{"formula": "rhombohedral La₃Ni₇Ru₂", "sg": "R3̄m", "xc": "r²SCAN", "interband ε2 (0.5 eV)": 82, "interband ε2 (0.75 eV)": 70, "interband ε2 (1 eV)": 57, "interband ε2 (1.25 eV)": 56, "interband ε2 (1.5 eV)": 41, "interband ε2 (2 eV)": 27}
{"formula": "TiTaIn2", "sg": "P4/mmm", "xc": "r²SCAN", "interband ε2 (3 eV)": 14, "interband ε2 (5 eV)": 13}
{"formula": "orthorhombic Rh₅PtGa₆", "sg": "Immm", "xc": "r²SCAN", "interband ε2 (3 eV)": 13, "interband ε2 (5 eV)": 5.9}
{"formula": "tetragonal Ca₂Rh₄ZnSn₃", "sg": "P4̄m2", "xc": "r²SCAN", "interband ε2 (3 eV)": 8.2, "interband ε2 (5 eV)": 4.9}
{"formula": "orthorhombic SrAu₁₀Sn", "sg": "Pmmm", "xc": "r²SCAN", "interband ε2 (3 eV)": 9.4, "interband ε2 (5 eV)": 5.0}
{"formula": "Mg3RhAl3Si2", "sg": "P-62m", "xc": "r²SCAN", "interband ε2 (3 eV)": 23, "interband ε2 (5 eV)": 8.6}
{"formula": "orthorhombic Y₅In₂O₂", "sg": "Imma", "xc": "r²SCAN", "interband ε2 (3 eV)": 10, "interband ε2 (5 eV)": 5.5}
{"formula": "HgIn4SnS8", "sg": "R3m", "xc": "r²SCAN", "interband ε2 (3 eV)": 6.8, "interband ε2 (5 eV)": 8.2}
{"formula": "hexagonal Y₅Sn₃P", "sg": "P6₃/mcm", "xc": "r²SCAN", "interband ε2 (0.5 eV)": 25, "interband ε2 (0.75 eV)": 31, "interband ε2 (1 eV)": 30, "interband ε2 (1.25 eV)": 21, "interband ε2 (1.5 eV)": 14, "interband ε2 (2 eV)": 20}
{"formula": "orthorhombic Sc₃Zn₄Ga₄", "sg": "Immm", "xc": "r²SCAN", "interband ε2 (0.5 eV)": 55, "interband ε2 (0.75 eV)": 32, "interband ε2 (1 eV)": 27, "interband ε2 (1.25 eV)": 23, "interband ε2 (1.5 eV)": 21, "interband ε2 (2 eV)": 20}
{"formula": "orthorhombic MoNiP₂", "sg": "Pnma", "xc": "r²SCAN", "interband ε2 (3 eV)": 14, "interband ε2 (5 eV)": 15}
{"formula": "tetragonal La₂YCo₂B₂N₃", "sg": "I4/mmm", "xc": "r²SCAN", "interband ε2 (0.5 eV)": 6.7, "interband ε2 (0.75 eV)": 6.8, "interband ε2 (1 eV)": 8.8, "interband ε2 (1.25 eV)": 11, "interband ε2 (1.5 eV)": 13, "interband ε2 (2 eV)": 12}